Calculated properties

TaV3O8 (space group R-3) was studied in r2SCAN, where its ρ equals 6.712 g/cm³, its nearest-neighbor distance averaged over all atoms equals 1.968 Å, its length of lattice vector a equals 6.869 Å, its lattice constant c equals 8.386 Å and its average V-site bond length (6 nearest neighbors) equals 1.975 Å.
Within PBEsol, Bi2FeTa6 (space group P-62m) is found to have a ρ of 15.63 g/cm³, a nearest-neighbor distance averaged over all atoms of 2.673 Å, a length of lattice vector a of 7.470 Å, a lattice constant c of 3.429 Å and an average Bi-site bond length (9 nearest neighbors) of 2.913 Å.
Within r2SCAN, GeTi3 (space group Pm-3n) is found to have a ρ of 5.618 g/cm³, a nearest-neighbor distance averaged over all atoms of 2.593 Å, a length of lattice vector a of 5.037 Å and an average Ti-site bond length (14 nearest neighbors) of 2.927 Å.
Within r2SCAN, CdPbSe4Sn2 (space group Imma) is found to have a ρ of 6.762 g/cm³, a nearest-neighbor distance averaged over all atoms of 2.961 Å, a length of lattice vector a of 8.451 Å, a unit cell dimension b of 8.474 Å and a lattice constant c of 11.97 Å.
AgAuNa2Se2 (space group P-6m2) was studied in r2SCAN, where its ρ equals 6.204 g/cm³, its nearest-neighbor distance averaged over all atoms equals 2.795 Å, its length of lattice vector a equals 4.453 Å, its lattice constant c equals 7.930 Å and its average Se-site bond length (3 nearest neighbors) equals 2.571 Å.
CrMo3N4 (space group R-3m) was studied in PBEsol, where its ρ equals 8.629 g/cm³, its nearest-neighbor distance averaged over all atoms equals 2.109 Å, its length of lattice vector a equals 2.854 Å, its lattice constant c equals 32.41 Å and its average Mo-site bond length (6 nearest neighbors) equals 2.167 Å.
Within PBEsol, Ge4Ru3W (space group R3) is found to have a ρ of 11.22 g/cm³, a nearest-neighbor distance averaged over all atoms of 2.452 Å, a length of lattice vector a of 6.890 Å, a lattice constant c of 8.396 Å and an average W-site bond length (13 nearest neighbors) of 2.782 Å.
BaMg2Ag3 (space group P4/mmm) was studied in r2SCAN, where its ρ equals 6.310 g/cm³, its nearest-neighbor distance averaged over all atoms equals 2.963 Å, its length of lattice vector a equals 3.471 Å, its lattice constant c equals 11.13 Å and its average first-shell bond length around the Ag site equals 2.917 Å.
rocksalt sodium fluoride (space group Fm-3m) (-0.8% (001) biaxial strain) was studied in PBEsol, where its ρ equals 2.849 g/cm³, its nearest-neighbor distance averaged over all atoms equals 2.296 Å, its d_min(F–first shell) equals 2.296 Å, its distance from F to its farthest first-shell neighbor equals 2.322 Å and its lattice strain perpendicular to the (001) planes equals 0.343 %. Experimentally, unstrained NaF (cubic, Fm-3m) has a density of 2.804 g/cm³ (single crystal, 300 K).
In4SeS4 (space group C2/m) was studied in r2SCAN, where its ρ equals 5.231 g/cm³, its nearest-neighbor distance averaged over all atoms equals 2.661 Å, its length of lattice vector a equals 13.11 Å, its unit cell dimension b equals 3.859 Å, its lattice constant c equals 9.584 Å and its β (conventional cell) equals 119.2 deg.
Within PBEsol, LiPt (space group Pmmn) is found to have a ρ of 11.97 g/cm³, a nearest-neighbor distance averaged over all atoms of 2.496 Å, a length of lattice vector a of 2.656 Å, a unit cell dimension b of 4.152 Å and an average Li-site bond length (12 nearest neighbors) of 2.721 Å.
Within r2SCAN, Cu3Ta (space group Fm-3m) is found to have a ρ of 11.82 g/cm³, a nearest-neighbor distance averaged over all atoms of 2.569 Å, a length of lattice vector a of 5.933 Å and an average Ta-site bond length (8 nearest neighbors) of 2.569 Å.
Within PBEsol, Cl6In2NaY (space group R3) is found to have a ρ of 3.227 g/cm³, a nearest-neighbor distance averaged over all atoms of 2.728 Å, a length of lattice vector a of 7.415 Å, a lattice constant c of 17.97 Å and an average Cl-site bond length (4 nearest neighbors) of 2.923 Å.
Within r2SCAN+D3(BJ), SbSe2 (space group P6_3/mmc) is found to have a ρ of 6.127 g/cm³, a nearest-neighbor distance averaged over all atoms of 2.838 Å, a length of lattice vector a of 3.821 Å, a lattice constant c of 11.99 Å and a min. NN distance for Sb of 2.838 Å.
Within r2SCAN, CHf2S MAX phase is found to have a ρ of 11.27 g/cm³, a nearest-neighbor distance averaged over all atoms of 2.377 Å, a length of lattice vector a of 3.374 Å, a lattice constant c of 11.99 Å and an average S-site bond length (6 nearest neighbors) of 2.656 Å. As measured, it has a = 3.36, c = 11.99 Å (MAX phase).
Within r2SCAN, Cu2In2Sn3 (space group I4/mmm) is found to have a ρ of 7.779 g/cm³, a nearest-neighbor distance averaged over all atoms of 2.938 Å, a length of lattice vector a of 3.180 Å, a lattice constant c of 30.09 Å and an average Cu-site bond length (12 nearest neighbors) of 2.961 Å.
Within PBEsol, GeMn2Ru4Si (space group P4/mmm) is found to have a ρ of 10.01 g/cm³, a nearest-neighbor distance averaged over all atoms of 2.538 Å, a length of lattice vector a of 4.159 Å, a lattice constant c of 5.900 Å and an average Ru-site bond length (14 nearest neighbors) of 2.718 Å.
Within r2SCAN, C5GeSi10 (space group P3m1) (under an applied pressure of 8 GPa) is found to have a ρ of 3.562 g/cm³, a nearest-neighbor distance averaged over all atoms of 2.008 Å, a d_min(Ge–first shell) of 1.861 Å, a distance from Ge to its farthest first-shell neighbor of 1.861 Å and a ΔV/V_0 of -17.14 %.
MgCdHg2Se4 (space group R3m) was studied in r2SCAN, where its ρ equals 6.196 g/cm³, its nearest-neighbor distance averaged over all atoms equals 2.634 Å, its length of lattice vector a equals 4.331 Å, its lattice constant c equals 42.25 Å and its average Se-site bond length (4 nearest neighbors) equals 2.649 Å.
beta-cristobalite-type GeO2 (space group I-42d) was studied in PBEsol, where its ρ equals 3.594 g/cm³, its nearest-neighbor distance averaged over all atoms equals 1.754 Å, its length of lattice vector a equals 5.078 Å, its lattice constant c equals 7.498 Å and its average O-site bond length (2 nearest neighbors) equals 1.754 Å. When GeO2 (phase not stated) is measured, the density is 4.228 g/cm³ (298 K).
Within PBEsol, Cs2F2I4Mn (space group I4/mmm) is found to have a ρ of 4.377 g/cm³, a nearest-neighbor distance averaged over all atoms of 2.657 Å, a length of lattice vector a of 7.717 Å, a lattice constant c of 11.04 Å and an average first-shell bond length around the I site of 2.690 Å.
Al5As3NSb (space group Cm) was studied in PBEsol, where its ρ equals 3.763 g/cm³, its nearest-neighbor distance averaged over all atoms equals 2.286 Å, its length of lattice vector a equals 7.175 Å, its unit cell dimension b equals 3.796 Å, its lattice constant c equals 16.08 Å and its β (conventional cell) equals 93.17 deg.
Within PBEsol, AgFeRh (space group P4/nmm) (remark: not the ground state) is found to have a ρ of 10.61 g/cm³, a nearest-neighbor distance averaged over all atoms of 2.605 Å, a length of lattice vector a of 2.702 Å, a lattice constant c of 11.43 Å and an average Ag-site bond length (12 nearest neighbors) of 2.786 Å.
Bi2Se3 (space group P31c) was studied in r2SCAN, where its ρ equals 7.056 g/cm³, its nearest-neighbor distance averaged over all atoms equals 2.703 Å, its length of lattice vector a equals 9.763 Å, its lattice constant c equals 7.468 Å and its average Se-site bond length (3 nearest neighbors) equals 2.886 Å. In experiments on Bi2Se3 (R-3m), the density is 7.27 g/cm³ (solid at its melting point).